formula; space group; case; functional; remark; energy of substitution [eV]
Mo3TiSe8; #187; As_{Se} defect (site 2 of 4), sublattice concentration 1/24; PET-MAD-S 1.6 (machine-learned potential); doubtful: it includes the strain energy of another functional's geometry; 1.08